Computed values

* surface reaction CHCHCCH(O)CH$_2$CHCC_ads → CHCHCCHO_ads + CH$_2$CHCC_ads over Rh(100): rev-vdW-DF2 C-C distance in the transition state (breaking bond) 2.13 Å, magnitude of the transition state's imaginary frequency (rigid slab) 490 cm-1, net Bader charge on the adsorbate in the transition state -1.14 e, zero-point correction to the forward barrier -0.12 eV